lanthanum gallium scandium oxide La2GaScO6 (#148) by LDA -> calculated band gap E_g 4.46 eV
corundum-type In2O3, [1-100], [0001] shear strain component = +1.5% by HSE06@PBE -> calculated band gap E_g 2.68 eV [observed: unstrained In2O3 (corundum type, R-3c): band gap 3.0 eV (approximate)]
cubic HfO2 by GW (G₀W₀@PBE) -> calculated band gap E_g 5.20 eV [observed: HfO2 (phase not stated): band gap 5.8 eV (approximate)]
Cd2SSe (#156), -0.5% (0001) biaxial strain by HSE06@PBE -> calculated band gap E_g 1.44 eV